First-principles data

Compound; System; Functional; Remark; Log10 of the equilibrium fractional coverage by the intact molecule, ignoring reactions (250 °C)
bare W(110); "tetrakis(dimethylamido)molybdenum adsorbed on a full inhibitor layer of aniline (bound by aniline → C6H6N* + ½ H2; 2.0 per nm²), 1.48 nm² cell, gas at 10 Pa"; transition-state theory on optB88-vdW//r²SCAN+rVV10; "not checked against measurements; with estimated vibrations"; -5.3